Simulation summary

With HSE06 hybrid DFT, we obtain for BaLa2Zn2 in Cmmm (on the lattice of BaCa2Zn2) (remark: without LO-TO splitting) an ω_max(Γ) of 153 cm⁻¹.
With r2SCAN meta-GGA, we obtain for Ga2B3As3Sb2 in Imm2 (remark: without LO-TO splitting) an ω_max(Γ) of 608 cm⁻¹.
Calculations on WNi2 in P6/mmm with rMS-RPBEl yield a formation energy per atom of -0.04 eV/atom.
With optPBE-vdW, we obtain for Pb2Cd2SSe3 in Pm a formation energy per atom of -0.57 eV/atom.
Calculations on NaHCl2 in Pnnm with r2SCAN+D3(BJ)-ATM yield a ⟨ε∞⟩ of 2.464 and an orientationally averaged refractive index in the long-wavelength limit of 1.570.
With r2SCAN meta-GGA, we obtain for Rh3Ga2Al in P4/mmm (on the lattice of Co3Ga2Al) a calculated VBM–CBM gap of 0.00 eV.
With PET-MAD-S 1.6 (machine-learned potential), we obtain for Hf3SeS2 in Cmcm a formation energy per atom of -1.43 eV/atom.
Calculations on Ba2CoAgC in P4/mmm (at 1.5 GPa) with HSE06 hybrid DFT yield a DOS near EF (about ±0.2 eV) of 0.472 states/eV per atom.